Simulation summary

Q: What does r²SCAN+rVV10 give for a top Ti atom (originally bonded to 5 O) carrying 2 CF3COO (the surface has 2 H on its O atoms) on pristine (101) facet of anatase TiO₂ (periodic surface cell, 1.55 nm² in area) (remark: a state may be metastable)?
A: The Bader charge of the Ti atom is 2.35 e, the total Bader charge of the ligands is -1.41 e, the outward displacement of the Ti atom is 0.47 Å, the length of the Ti atom's shortest bond to the surface is 1.78 Å and the number of the Ti atom's remaining bonds to the surface is 5.